Computed values

Formula & Case & Method & Remark & Quadrupole coupling C_Q of ⁶⁷Zn [MHz] \\
\hline
amorphous InGaZnO4 of low density (5.53 g/cm³) & Zn atom (bonded to 4 O; 3.48 Å from the defect) at an O vacancy (charge +2; the missing O was bonded to 1 In, 2 Ga and 1 Zn; nearest metals In at 2.4 Å, Ga at 2.5 Å, Zn at 2.5 Å, Ga at 2.7 Å and Ga at 3.3 Å) & HSE06 on r2SCAN geometries & such values missed their lab check; a learned potential made the glass & 30.6 \\